Simulation summary

| Formula | Space group | Functional | Refractive index | Δn | experimental value |
|---|---|---|---|---|---|
| monoclinic AsPO₄ | P2₁, monoclinic | r²SCAN, of the electrons alone, at long wavelengths | 1.816 | 0.246 | - |
| NaNO3 | Cc | r²SCAN, of the electrons alone | 1.459 | 0.179 | NaNO3 (nitratine, R-3c): refractive index 1.5 (at 589 nm, mean refractive index); NaNO3 (nitratite, R-3c): size of the birefringence 0.251 (at 589 nm, uniaxial negative) |
| tetragonal SmBiV₂O₈ | I4̄m2, tetragonal | PBEsol, of the electrons alone, at long wavelengths | 2.235 | 0.272 | - |
| Cs2Na3(CN2)2(N3) | Fmm2 | r²SCAN, of the electrons alone, at long wavelengths | 1.692 | 0.051 | - |
| orthorhombic Ca₂SbO₃(OH)₃ | Pmn2₁, orthorhombic | r²SCAN, of the electrons alone, at long wavelengths | 1.772 | 0.035 | - |
| cubic Cs₂UZrO₆ | Fm3̄m, cubic | LDA, of the electrons alone, at long wavelengths | 2.393 | 0.000 | - |
| CsCaTaO4 | P4/nmm | r²SCAN, of the electrons alone, at long wavelengths | 1.973 | 0.048 | - |
| rhombohedral sodium tantalum oxide (NaTaO₃) | R3c, rhombohedral | r²SCAN, of the electrons alone | 2.151 | 0.002 | - |